Simulation summary

We ran LAK with a full core hole on r2SCAN geometries on an O atom (neighbours Ga at 1.86 Å (which has 4 O), Zn at 1.96 Å (5 O), In at 2.22 Å (6 O), In at 2.30 Å (5 O); 1.55 Å from the defect) at an O vacancy (charge +2; the missing O was bonded to 3 In and 1 Zn; nearest metals In at 1.8 Å, Zn at 2.2 Å, In at 2.4 Å, In at 2.6 Å and Zn at 3.3 Å) in a-InGaZnO₄ (cooling rate 270 K/ps) (1 eV broadening, energy scale calibrated to ZnO's measured peak) (remark: not checked against measurements; a learned potential made the glass; includes a lasting rearrangement of the glass) and found that its peak cross-section of the O K-edge absorption (1st of 2 peaks) is 1.21 Mb and its peak cross-section of the O K-edge absorption (2nd of 2 peaks) is 0.48 Mb.